PBE0-D3(BJ)/SMD//B3LYP-D4 with 12 explicit outer waters run on the aqueous equilibrium [RhCl4(H2O)2]⁻ + Cl⁻ ⇌ [RhCl5(H2O)]²⁻ + H2O (remark: the same calculation in ωB97M-V/SMD missed its lab check; the method's mean absolute error on like measurements is 2.2 log units) finished: log10 of the stability constant at 25 °C = -1.1
r2SCAN on HSE06 geometries run on Si, As at an interstitial site, charge 0, spin 1/2, about Cs symmetry, nucleus: Si with 4 Si at 2.31 to 2.36 Å, 3.77 Å from the atom with the most spin, mean of 2 alike finished: spin density integrated over the atom's Voronoi cell = 0.020 electrons
PBE0-D4//rev-vdW-DF2 run on solid Co(cod)(C5H5), 4 formula units per primitive cell of the P21/c molecular crystal (remark: the same calculation in rev-vdW-DF2 missed its lab check on differences between like compounds) finished: static-lattice sublimation energy = 89.7 kJ/mol, enthalpy of sublimation at 298 K = 84.1 kJ/mol, D4 dispersion contribution to the static sublimation energy = 99.1 kJ/mol
PBEsol (partly with r2SCAN force constants) + T-matrix and Boltzmann transport run on zinc-blende GeSi, O-on-Ge substitution, ordered approximant, uncharged defects at 1 x 10^20/cm3, oxygen relaxed out of the substitutional site, much like a close vacancy–interstitial pair (remark: the same calculation in r2SCAN missed its lab check; from a small supercell, whose images affect the defect strongly; the real, disordered material conducts heat much less well; sensitive to a small gap between the defect's levels) finished: lattice thermal conductivity κ_L at room temperature in the mass-only approximation for defect scattering = 76.5 W/mK, phonon thermal conductivity at room temperature with defect-induced force-constant changes but no mass difference = 30.3 W/mK
r2SCAN run on Ir in Fm-3m, cubic, constant hydrostatic P = 8 GPa, tension ∥ [111], other σ_ij relaxed, σ and ε referenced to the state under P alone finished: smallest Christoffel matrix eigenvalue ρv² over all directions at 5% tensile strain = 150.5 GPa, smallest Christoffel matrix eigenvalue ρv² over all directions at 7.5% tensile strain = 120.1 GPa
r2SCAN-D4//ωB97X-D3(BJ) run on the gas-phase ion-pair formation e⁻ + InCl2(AsH3) → InCl2⁻ + AsH3⁺ + e⁻ (remark: not checked against measurements) finished: thermodynamic threshold energy at 0 K = 6.89 eV
r2SCAN ΔSCF on r2SCAN+rVV10 geometries run on hydroxylated monoclinic ZrO2(-111), with 4.5 bridging OH per nm², C atom (in C6H13S; bonded to 3 H and C) of reacted HexSH (split into C6H13S (on Zr) and H (on O)), coverage 0.75 per nm² (remark: its lab check passed, but had no case like this; other products may be lower) finished: C 1s binding energy (referenced to the vacuum level of the adsorbate-free surface, calibrated to one measured line) = 289.25 eV
RPBE run on Al_4 on TiN(111) whose next N layer is fully replaced by O, before reaction with the surface (remark: the same calculation in r2SCAN+rVV10 missed its lab check; a larger cell may hold a lower, longer shape; an idealized termination) finished: energy of the heaped or upright form less the flat-lying form = -0.44 eV
r2SCAN ΔSCF on r2SCAN+rVV10 geometries run on β-Si3N4(0001) surface with 6.0 NH2 and 6.0 NH groups per nm², Ta atom (in C8H24N4Ta; bonded to 4 N, and to N of the surface) of the adsorbed product of the step N-H* + Ta(NMe2)5 → N-Ta(NMe2)4* + HNMe2, coverage = 0.67/nm2 (remark: not checked against measurements; the product may have lower forms; less sure for a transition metal in a compound) finished: core-level Ta 4f7/2 binding-energy shift (relative to Ta bonded to 5 N in gaseous Ta(NMe2)5) = -0.82 eV, initial-state part of the Ta 4f7/2 shift (relative to Ta bonded to 5 N in gaseous Ta(NMe2)5) = -0.05 eV, final-state (screening) part of the Ta 4f7/2 shift (relative to Ta bonded to 5 N in gaseous Ta(NMe2)5) = -0.77 eV
r2SCAN+rVV10 run on Sc/Ta co-substituted Pca2₁ HfO2 (Sc on 12.5% of cation sites, Ta on 12.5% of cation sites), zero external stress, random alloy modelled by one Hf24Sc4Ta4O64 SQS (remark: not checked against measurements) finished: a-axis lattice parameter = 5.214 Å, b lattice parameter = 4.993 Å, cell parameter c = 5.026 Å
r2SCAN-D4//ωB97X-D3(BJ) run on Br⁺ fragment ion production via e⁻ + GaBr3(C2H4) → GaBr2(C2H4) + Br⁺ + 2e⁻ in the gas phase (remark: not checked against measurements) finished: thermodynamic threshold energy at 0 K = 15.20 eV
ωB97M-V//r2SCAN+rVV10 run on InI3 adsorbed on α-cristobalite SiO2(101) with 4.9 single silanols per nm², coverage 0.61 per nm², intact (remark: the same calculation in r2SCAN+rVV10 missed its lab check; counts from the monomer, though the vapour can be largely dimers) finished: electronic adsorption energy ΔE_ads, exothermic negative = -1.22 eV
r2SCAN run on GaN, pair made of a Cd-on-Ga substitution and a N vacancy defect, spin magnetic moments of 1 and 0 μB in charge states +1 and 0, respectively (remark: one charge is never the lowest (negative U); such values missed their lab check) finished: effective phonon energy ħΩ in charge state +1, along the +1/0 configuration coordinate = 19 meV, lattice relaxation energy in charge state 0, starting from the relaxed structure of charge state +1 = 0.72 eV, Huang-Rhys parameter for charge state 0, from the relaxed geometry of charge state +1 = 26, effective phonon energy ħΩ in charge state 0, along the +1/0 configuration coordinate = 24 meV, luminescence band width at 0 K for capture of an electron by the defect with charge +1 = 0.39 eV
B2GP-PLYP-D3(BJ)//ωB97X-D3(BJ) run on gas-phase dissociative electron attachment e⁻ + TeEtF → TeF + C2H5⁻ (remark: not checked against measurements) finished: thermodynamic threshold energy at 0 K = 2.53 eV
PBEsol ΔSCF on r2SCAN+rVV10 geometries run on bare C54-phase TiSi2(001), surface Si atom (bonded to H, 3 Ti and 2 Si; 0.1 Å above the adsorbate-free surface's top heavy atom) beside reacted HCl (split into Cl (on Ti) and H (on Si and Ti)), coverage = 0.64/nm2 (remark: its lab check passed, but had no case like this; the thin slab distorts; the surface is metastable, as it has a lower form; includes a rearrangement of the slab; other products may be lower) finished: silicon 2p3/2 electron binding energy below the Fermi level after calibration against a single experimental peak = 99.57 eV, Si 2p3/2 CLS relative to the substrate component = 0.41 eV
r2SCAN with HSE06 band edges run on HfZrO4 in P-1, triclinic, Na at an interstitial site, atomically ordered alloy (remark: a lower state may be missing; a further charge may be stable) finished: most positive stable charge = 1 e, lowest charge state that is stable = 0.00 e
r2SCAN+rVV10//rev-vdW-DF2 run on CH3CC* → CH2CC* + H* on the Al-terminated Al3Ta(110) surface (remark: not checked against measurements) finished: reaction energy for separately adsorbed reactants and products = 0.60 eV
LDA run on Ge-doped polar orthorhombic ZrO2 (Pca2₁) with Ge on 6.25% of cation sites, (111) epitaxial film, biaxial strain of -2%, alloy modelled by one Zr30Ge2O64 SQS, spatially uniform switching via a tetragonal structure (remark: not checked against measurements) finished: ferroelectric switching energy barrier = 6.6 meV per formula unit, energy of the switched state relative to the initial state, with the dopant sites unchanged = -4.0 meV per formula unit, c-axis spontaneous polarization, half the polarization change on switching = 50.7 μC/cm²
HSE06 on r2SCAN geometries run on amorphous In-Ga-O with In:Ga = 1:5, O atom (bonded to 3 Ga; 3.36 Å from the defect) at interstitial H (charge +1; as a hydroxyl; nearest metals Ga at 2.4 Å, Ga at 2.6 Å, In at 2.7 Å, Ga at 2.9 Å and Ga at 3.6 Å) (remark: such values missed their lab check; a learned potential made the glass) finished: ¹⁷O quadrupole coupling constant (C_Q) = 5.05 MHz
harmonic transition-state theory on optB88-vdW//rev-vdW-DF2 run on the reaction HN(CH3)2* → N(CH3)2* + H* on Si-terminated tetragonal MoSi2(112) precovered with 2.4 N(CH3)2 per nm², 1.24 nm² cell (remark: the same calculation in rev-vdW-DF2 missed its lab check on clean surfaces' barriers; any barrier to entering the layer is left out) finished: log10 of the reactive sticking probability at 300 °C, assuming no blocking by the layer = -1.0
HSE06 run on In4AsP3 in P-43m, cubic, O-on-P substitution, atomically ordered alloy finished: distance between O and its nearest neighbor In in the +1 charge state = 2.34 Å, displacement of O from the lattice site in charge state +1 = 0.01 Å, distance between O and its nearest neighbor In in the 0 charge state = 2.30 Å, displacement of O from the lattice site in charge state 0 = 0.00 Å, distance between O and its nearest neighbor In in the -1 charge state = 2.09 Å, displacement of O from the lattice site in charge state -1 = 0.66 Å
r2SCAN-D4/SMD//B3LYP-D4 run on aqueous oxidation of the Si-H bond of Si(SiH3)3-H (a cluster model of silicon) by H2O2 with H3O⁺, 3 extra explicit H2O, preassociated etchant at 1 mol/L, concerted oxidation (remark: this method missed its lab check) finished: G_rel of the reactant complex (RC) at 25 °C, with the infinitely separated reactants set to zero = 25.9 kJ/mol, G(TS) − G(separated reactants) at 25 °C for the step that forms Si–O and H–O, breaks Si–H and O–O and transfers 2 H = 83.7 kJ/mol, Gibbs energy ΔG of the post-reactive complex relative to the reactants at infinite separation (25 °C) = -383.7 kJ/mol
CCSD(T)//ωB97X-D3(BJ) run on the gas-phase dissociation GaCl(NH2) → GaCl + NH2 (remark: not checked against measurements) finished: ΔE_diss(0 K) = 1.36 eV
PW6B95-D3(BJ)//ωB97X-D3(BJ) run on gas-phase oxygen transfer MoO2(acac)2 + CO → MoO(acac)2 + CO2, acac: acetylacetonate (remark: the same calculation in ωB97M-V missed its lab check on activation energies; spin-contaminated) finished: 298 K activation enthalpy for the singlet channel measured from the separated-reactant asymptote = 113.0 kJ/mol